At the scalar-relativistic MP2 level, a free pair of neutral molybdenum and osmium atoms (lowest-energy state found, zero impact parameter, as a function of c.m. collision energy) (remark: not checked against measurements) shows an internuclear separation at closest approach for E = 1000 eV of 0.718 Å and an internuclear separation at closest approach for E = 3000 eV of 0.527 Å. At the scalar-relativistic PBE0 level, an isolated pair of neutral Rb and Lu atoms (lowest electronic state found, head-on collision, by centre-of-mass energy) (remark: not checked against measurements) shows an internuclear separation at closest approach for E = 1000 eV of 0.683 Å and an internuclear separation at closest approach for E = 3000 eV of 0.505 Å. According to scalar-relativistic r²SCAN, a free pair of neutral aluminum and germanium atoms (lowest-energy state found, zero impact parameter, as a function of c.m. collision energy) (remark: not checked against measurements) has an internuclear separation at closest approach for E = 1 eV of 1.782 Å, an internuclear separation at closest approach for E = 3 eV of 1.673 Å, an internuclear separation at closest approach for E = 10 eV of 1.460 Å, an internuclear separation at closest approach for E = 30 eV of 1.196 Å, an internuclear separation at closest approach for E = 100 eV of 0.904 Å and an internuclear separation at closest approach for E = 300 eV of 0.688 Å. At the scalar-relativistic CCSD(T) level, a free pair of neutral niobium and lutetium atoms (lowest-energy state found, zero impact parameter, as a function of c.m. collision energy) (remark: not checked against measurements) shows an internuclear separation at closest approach for E = 30 eV of 1.412 Å. According to scalar-relativistic r²SCAN, a free pair of neutral carbon and germanium atoms (lowest-energy state found, zero impact parameter, as a function of c.m. collision energy) (remark: not checked against measurements) has an internuclear separation at closest approach for E = 1000 eV of 0.3654 Å and an internuclear separation at closest approach for E = 3000 eV of 0.2229 Å. According to scalar-relativistic Hartree-Fock, a free pair of neutral carbon and silicon atoms (lowest-energy state found, zero impact parameter, as a function of c.m. collision energy) (remark: not checked against measurements) has an internuclear separation at closest approach for E = 1 eV of 1.358 Å, an internuclear separation at closest approach for E = 3 eV of 1.296 Å, an internuclear separation at closest approach for E = 10 eV of 1.156 Å, an internuclear separation at closest approach for E = 30 eV of 0.950 Å, an internuclear separation at closest approach for E = 100 eV of 0.674 Å and an internuclear separation at closest approach for E = 300 eV of 0.4664 Å. According to scalar-relativistic Hartree-Fock, a free pair of neutral copper and rhodium atoms (lowest-energy state found, zero impact parameter, as a function of c.m. collision energy) (remark: not checked against measurements) has an internuclear separation at closest approach for E = 1000 eV of 0.608 Å and an internuclear separation at closest approach for E = 3000 eV of 0.437 Å. At the scalar-relativistic MP2 level, a free pair of neutral rubidium and tellurium atoms (lowest-energy state found, zero impact parameter, as a function of c.m. collision energy) (remark: not checked against measurements) shows an internuclear separation at closest approach for E = 1 eV of 2.301 Å, an internuclear separation at closest approach for E = 3 eV of 2.153 Å, an internuclear separation at closest approach for E = 10 eV of 1.879 Å, an internuclear separation at closest approach for E = 30 eV of 1.571 Å, an internuclear separation at closest approach for E = 100 eV of 1.239 Å and an internuclear separation at closest approach for E = 300 eV of 0.951 Å. At the scalar-relativistic Hartree-Fock level, an isolated pair of neutral Zr and Te atoms (lowest electronic state found, head-on collision, by centre-of-mass energy) (remark: not checked against measurements) shows an internuclear separation at closest approach for E = 1 eV of 2.118 Å, an internuclear separation at closest approach for E = 3 eV of 2.026 Å, an internuclear separation at closest approach for E = 10 eV of 1.835 Å, an internuclear separation at closest approach for E = 30 eV of 1.577 Å, an internuclear separation at closest approach for E = 100 eV of 1.252 Å and an internuclear separation at closest approach for E = 300 eV of 0.963 Å. At the scalar-relativistic LDA level, a free pair of neutral cobalt and hafnium atoms (lowest-energy state found, zero impact parameter, as a function of c.m. collision energy) (remark: not checked against measurements; lacks spin-orbit coupling, which matters here) shows an internuclear separation at closest approach for E = 1 eV of 1.498 Å, an internuclear separation at closest approach for E = 3 eV of 1.460 Å, an internuclear separation at closest approach for E = 10 eV of 1.369 Å, an internuclear separation at closest approach for E = 30 eV of 1.230 Å and an internuclear separation at closest approach for E = 100 eV of 1.030 Å. According to scalar-relativistic LDA, a free pair of neutral iron and xenon atoms (lowest-energy state found, zero impact parameter, as a function of c.m. collision energy) (remark: not checked against measurements) has an internuclear separation at closest approach for E = 1000 eV of 0.621 Å and an internuclear separation at closest approach for E = 3000 eV of 0.4467 Å. At the scalar-relativistic CCSD(T) level, a free pair of neutral magnesium and lead atoms (lowest-energy state found, zero impact parameter, as a function of c.m. collision energy) (remark: not checked against measurements; lacks spin-orbit coupling, which matters here) shows an internuclear separation at closest approach for E = 1 eV of 2.145 Å, an internuclear separation at closest approach for E = 3 eV of 1.955 Å, an internuclear separation at closest approach for E = 10 eV of 1.660 Å, an internuclear separation at closest approach for E = 30 eV of 1.361 Å and an internuclear separation at closest approach for E = 100 eV of 1.061 Å. According to scalar-relativistic ωB97M-V, an isolated pair of neutral Pd and Bi atoms (lowest electronic state found, head-on collision, by centre-of-mass energy) (remark: not checked against measurements; lacks spin-orbit coupling, which matters here) has an internuclear separation at closest approach for E = 1 eV of 2.073 Å, an internuclear separation at closest approach for E = 3 eV of 1.959 Å, an internuclear separation at closest approach for E = 10 eV of 1.768 Å, an internuclear separation at closest approach for E = 30 eV of 1.545 Å and an internuclear separation at closest approach for E = 100 eV of 1.276 Å. According to scalar-relativistic PBE0, an isolated pair of neutral Al and Br atoms (lowest electronic state found, head-on collision, by centre-of-mass energy) (remark: not checked against measurements) has an internuclear separation at closest approach for E = 1 eV of 1.674 Å, an internuclear separation at closest approach for E = 3 eV of 1.612 Å, an internuclear separation at closest approach for E = 10 eV of 1.466 Å, an internuclear separation at closest approach for E = 30 eV of 1.254 Å, an internuclear separation at closest approach for E = 100 eV of 0.955 Å and an internuclear separation at closest approach for E = 300 eV of 0.709 Å. According to scalar-relativistic ωB97M-V, an isolated pair of neutral Cd and Sn atoms (lowest electronic state found, head-on collision, by centre-of-mass energy) (remark: not checked against measurements) has an internuclear separation at closest approach for E = 1000 eV of 0.721 Å and an internuclear separation at closest approach for E = 3000 eV of 0.521 Å. At the scalar-relativistic MP2 level, a free pair of neutral bromine and palladium atoms (lowest-energy state found, zero impact parameter, as a function of c.m. collision energy) (remark: not checked against measurements) shows an internuclear separation at closest approach for E = 1000 eV of 0.649 Å.